Calculated properties

At the r²SCAN+rVV10 level, a neutral Sn-on-S antisite (next to 1 Pt and 2 Sn) in Sn3PtS8 (R-3m) (24-atom cell, from the pure elements) (remark: doubtful: it includes the strain energy of another functional's geometry) shows a formation energy of 1.63 eV. According to SCAN+rVV10, ordered Zr0.75Ti0.25Te2 (R-3m) has an average DOS within approximately ±0.4 eV of the Fermi level of 0.302 states/eV per atom. According to SevenNet-0 (machine-learned potential), Cl substituting for O (next to 2 Cu) in Sr2CuO3 (Immm) (1 in 15) has a substitution energy of 1.81 eV. According to rVV10, Pt3S3Se5V (Cm) has an E_f of -0.43 eV/atom. At the DFT-HSE06 level, a (001) film of Ir2RhAl8 (about 11 Å thick (on the ordered crystal's own axes)) shows an average DOS within approximately ±0.2 eV of the Fermi level of 0.241 states/eV per atom. According to PET-MAD-S 1.6 (machine-learned potential), MoN6Nb5 (P-31m) has an E_f of -1.06 eV/atom. According to DFT-r2SCAN, In incorporated on the Si sublattice in CsFO7P2Si (P2_1) (1 in every 4 substituted) has a lattice parameter a of 4.674 Å, a b of 8.157 Å, a lattice parameter c of 9.819 Å, a ⟨d⟩ from the doped site to its 6 NNs of 2.115 Å and a volume change per atom of 4.875 %. According to DFT-PBEsol, a (11-20) slab of Bi2La3S (P-3m1) (4.5 Å thick film) has an average DOS within approximately ±0.2 eV of the Fermi level of 0.467 states/eV per atom. According to BEEF-vdW, Bi incorporated on the Pd sublattice (9-fold site) in Pd3S (Cmcm) (1 in every 24 substituted) has an average DOS within approximately ±0.4 eV of the Fermi level of 0.549 states/eV per atom. At the optPBE-vdW level, Co7Ga3 (C2/m) shows a magnetic moment per atom of 0.73 μ_B/atom. At the DFT-r2SCAN level, a (001) slab of F8LaSr2 (Immm) (6.1 Å thick film) shows an average nearest-neighbor distance of 2.409 Å, a film thickness t from the outermost nuclear positions of 4.008 Å and a shortest interatomic distance of 2.347 Å. At the DFT-r2SCAN level, AgCo4Se8 (F-43m) shows a lattice parameter a of 10.07 Å, a density ρ of 6.338 g/cm³, an average nearest-neighbor distance of 2.381 Å and a shortest interatomic distance of 2.365 Å.